compound, symmetry, system, theory, remark, result
Pb16Zr15WO48, P1, -, r2SCAN, -, formation energy per atom -2.64 eV/atom
Nd2PtO4, I4/mmm, -, HSE06, 4f levels left out, theoretical band gap 0.92 eV
Cs8Cu16PdV7Se32, P1, -, r2SCAN+rVV10, -, volume 25.8 Å3/atom
ScNi3Si2, Pmmn, "(001) face, slab: large", RPBE, -, H adsorption energy (RPBE) -0.312 eV
double perovskite Sr2LaBiO6, -, -, G0W0 with spin-orbit coupling, -, theoretical band gap 3.99 eV
Ba2ReN3, Cmce, -, r2SCAN, -, net spin moment 0.00 μ_B/atom
Sr3SnO5, I4/mcm, -, HSE06, -, theoretical band gap 2.69 eV
Pd2Be, I4/mmm, -, PBEsol, -, ρ_calc 10.12 g/cm3; formation energy ΔE_cp relative to the most competing phases -13 meV atom⁻¹; density of states at the Fermi level 0.34 per eV per atom
Pd5BiSe2, I4/mmm, (001) face, r2SCAN, -, OH adsorption energy using the regularized-restored SCAN (r²SCAN) functional 1.72 eV; OOH adsorption energy using the regularized-restored SCAN (r²SCAN) functional 4.92 eV; OH adsorption energy minus OOH adsorption energy with the r2SCAN meta-GGA functional -3.198 eV
Al8BiAs7, F-43m, -, r2SCAN, -, bulk modulus K 70 GPa
HgCdSeS, R3m, -, HSE06, -, valence-band N_v*K* at the HSE06 level 1.3; hole mass m_h along the lowest-mass direction with the HSE06 hybrid functional 0.29 mₑ; HSE06-calculated hole mass m_h along the highest-mass direction 2.74 mₑ; minimum same-k energy spacing between the topmost valence band and the next near the valence band maximum in HSE06 0.16 eV; assured hole complexity factor calculated with the HSE06 hybrid functional 1.3; assured hole density-of-states effective mass (HSE06) 0.49 mₑ
tetragonal SrMoO4, -, -, r2SCAN+rVV10, -, minimum surface energy among terminations of the (001) plane 0.669 J/m²